DFT results

1. Ru2Cu [R32, no. 155]: GGA-PBEsol (ρλ)_c 9.477 10⁻¹⁶ Ω m²
2. NiCuIn4 [P4/mmm, no. 123]: GGA-PBEsol (ρλ)_c 10.64 10⁻¹⁶ Ω m²
3. SrCuSi3 [I4mm, no. 107]: GGA-PBEsol (ρλ)_c 53.64 10⁻¹⁶ Ω m²
4. SrTiPt [P4/nmm, no. 129]: r²SCAN (remark: doubtful: two programs disagree under PBEsol) (ρλ)_c 103.8 10⁻¹⁶ Ω m²
5. Hf3CN2 [P-62m], on the lattice of Nb3CN2: GGA-PBEsol (ρλ)_c 5.998 10⁻¹⁶ Ω m²
6. Sc2Zr2Au [I4/mmm, no. 139]: r²SCAN (ρλ)_c 11.96 10⁻¹⁶ Ω m²
7. La2AuO2 [I4/mmm, no. 139], in the Y2AuO2 lattice: GGA-PBEsol (ρλ)_c 324.6 10⁻¹⁶ Ω m²
8. Cu3Sn [I4/mmm], on the lattice of Cu3Ge: GGA-PBEsol (remark: doubtful: two programs disagree under PBEsol) (ρλ)_c 8.812 10⁻¹⁶ Ω m²
9. SrMgGa4 [P6/mmm, no. 191]: GGA-PBEsol (ρλ)_c 16.13 10⁻¹⁶ Ω m²
10. Ta4WV [P4/mmm]: r²SCAN (ρλ)_c 12.27 10⁻¹⁶ Ω m²
11. CaZnSn [P63/mmc, no. 194]: GGA-PBEsol (ρλ)_c 42.79 10⁻¹⁶ Ω m²
12. BaZnGaSi2 [I-4m2]: r²SCAN (ρλ)_c 68.46 10⁻¹⁶ Ω m²
13. SrMgAu2 [P4/mmm, no. 123], in the CaMgAu2 lattice: r²SCAN (ρλ)_c 9.463 10⁻¹⁶ Ω m²
14. BaZn2AgSi [I4mm], on the lattice of BaMg2AgSi: r²SCAN (ρλ)_c 20.49 10⁻¹⁶ Ω m²
15. Zn2InAl2 [I4/mmm]: r²SCAN (ρλ)_c 21.07 10⁻¹⁶ Ω m²
16. PtNiCu2 [I-4m2]: r²SCAN (ρλ)_c 13.48 10⁻¹⁶ Ω m², energy relative to the P4/mmm phase 0.72 meV per atom
17. MgCu2B2 [I4/mmm]: GGA-PBEsol (ρλ)_c 9.518 10⁻¹⁶ Ω m², ν_H 0.316, longitudinal sound velocity v_l (polycrystalline) 6.631 km/s, aggregate shear-wave velocity V_S 3.443 km/s, elastic Debye temperature θ_D 525.2 K
18. NiGaSb [R-3m, no. 166]: r²SCAN (ρλ)_c 10.49 10⁻¹⁶ Ω m²
19. CaAuGe [P63/mmc, no. 194], in the CaPtGe lattice: r²SCAN (ρλ)_c 11.89 10⁻¹⁶ Ω m²
20. TiHfC2 [R-3m, no. 166]: r2SCAN-L (ρλ)_c 23.92 10⁻¹⁶ Ω m²
21. SrMgSi4 [P6/mmm, no. 191]: r²SCAN (ρλ)_c 21.37 10⁻¹⁶ Ω m²
22. Ni2Cu2Ge [P-3m1], on the lattice of Ni2Zn2Ge: GGA-PBEsol (ρλ)_c 9.085 10⁻¹⁶ Ω m²
23. LiPdH [P4/mmm, no. 123]: GGA-PBEsol (ρλ)_c 14.02 10⁻¹⁶ Ω m²
24. BaMg2AgAl [I4mm]: r²SCAN (ρλ)_c 18.00 10⁻¹⁶ Ω m²
25. HfNbO4 [I-4m2, no. 119], at 4 gigapascals: GGA-PBEsol (ρλ)_c 64.98 10⁻¹⁶ Ω m²
26. SrAuGe3 [I4mm]: GGA-PBEsol (ρλ)_c 67.00 10⁻¹⁶ Ω m²
27. Ag4CuSi [P4/mmm, no. 123]: r²SCAN (ρλ)_c 13.79 10⁻¹⁶ Ω m²
28. Mg2Y3Ag [P4/mmm], on the lattice of Mg2Sc3Ag: GGA-PBEsol (ρλ)_c 24.93 10⁻¹⁶ Ω m²
29. SrCaLa2Pt [P4/mmm]: r²SCAN (ρλ)_c 24.53 10⁻¹⁶ Ω m²
30. Ba2Ga [I4/mcm, no. 140]: r²SCAN (ρλ)_c 22.10 10⁻¹⁶ Ω m²
31. SrMgCu2Zn2 [P-3m1]: r²SCAN (ρλ)_c 27.34 10⁻¹⁶ Ω m²
32. CaAu2Ag2 [I4/mmm, no. 139]: GGA-PBEsol (ρλ)_c 8.084 10⁻¹⁶ Ω m²